Calculated properties

Crystal & Space group & Theory & Plasma frequency [eV] & Rms Fermi velocity [×10⁵ m/s] & Resistivity times mean free path [×10⁻¹⁶ Ω m²] & Lowest plasma frequency [eV] & Highest plasma frequency [eV] & Resistivity times mean free path along best axis [×10⁻¹⁶ Ω m²] \\
\hline
orthorhombic Sn$_2$Mg$_5$La & Immm & r2SCAN & 3.29 & 5.41 & 26.9 & 2.03 & 4.12 & 19.3 \\
Sc3Cu4Si2 & P-62m & r2SCAN & 4.03 & 4.53 & 14.2 & 3.42 & 5.04 & 8.75 \\
NbCoGa5 & P4/mmm & r2SCAN & 4.83 & 5.56 & 13.2 & 3.29 & 5.43 & 10.5 \\
hexagonal Sn$_4$Th$_5$ & P6$_3$/mcm & r2SCAN & 2.63 & 3.60 & 27.6 & 1.92 & 3.65 & 15.3 \\